Simulation summary

LaScRu2O6 (R3); HSE03; largest on-site spin moment: 0.846 μ_B
AlCu7 (P-6m2); SevenNet-l3i5 (machine-learned potential); volume per atom: 12.1 Å³/atom
C8H12Cl4N4O2V2 (P-1), under 2 GPa pressure; rVV10; magnetic moment: 0.06 μB per atom
Mg3La3Pt2Pd (P-62m); hybrid DFT (HSE06); calculated band gap: 0.00 eV
scheelite-type barium tungstate (I4_1/a), ε_biax = -2.25% in the (001) plane, all other strains zero; DFT (LDA); calculated minimum direct band gap: 4.659 eV
ZrNi2P2 (I4/mmm); MS-PBEl; volume per atom: 12.9 Å³/atom
AgAlPbSe4 (I-4); PET-OMAD-S (machine-learned potential); lowest Γ-point phonon frequency excluding acoustic modes (imaginary reported as negative): 45.31 cm⁻¹
Ti5Ga2N3 (R-3m), under 6 GPa pressure; DFT (r2SCAN); lattice parameter a: 2.969 Å; c-axis length: 46.68 Å; ρ: 5.882 g/cm³; average nearest-neighbor distance ⟨dNN⟩: 2.200 Å; min. Ga–1NN distance: 2.724 Å; longest Ga bond length in the first coordination shell: 2.969 Å
Cu2Co3PtAl2 (Pmmm), constrained to the Ir2Co3PtAl2 lattice; HISS; calculated band gap: 0.00 eV
TiMn4Al (F-43m), -4.5% biaxial strain in the (111) plane, other dimensions held; rSCAN; average DOS within approximately ±0.2 eV of the Fermi level: 1.060 states/eV per atom; strain energy: 89.91 meV/atom; mean in-plane normal stress in the tension-positive convention: -29.65 GPa
Sc3In5 (Cmmm); DFT (r2SCAN); calculated band gap: 0.00 eV
Co2Pd2Ni3 (Cm); DFT (PBEsol); min. Co–1NN distance: 2.494 Å; longest Co bond length in the first coordination shell: 2.635 Å